crystal; symmetry; method; remark; mixing enthalpy with respect to Fm-3m Cs2InBiI6 and Fm-3m Rb2InBiI6 [meV atom⁻¹]
CsRbInBiI6; No. 216; r²SCAN-L; doubtful: the cell and its end members may not have kept one structure; 0.058